Simulation summary

According to hybrid DFT (HSE06), the Mn_Ga–V_Ga pair in GaN (+2 charge state, S = 5/2, symmetry close to Cs) (remark: a state with opposed spins is lower; the ground state is unsure) has a net spin on all the Ga atoms of 0.07 electrons, a net spin on all the Mn atoms of 2.21 electrons and a net spin on all the N atoms of 2.72 electrons.
According to hybrid DFT (HSE06), Sn on Ga's site next to Zn on Ga's site in beta-Ga2O3 in C2/m (charge +1, spin 1/2, on the Ga site with 4 O at a mean 1.84 Å and the Ga site with 6 O at a mean 2.00 Å, about Cs symmetry) has a net spin on all the Ga atoms of -0.02 electrons, a net spin on all the O atoms of 1.00 electrons, a net spin on all the Sn atoms of 0.00 electrons and a net spin on all the Zn atoms of 0.02 electrons.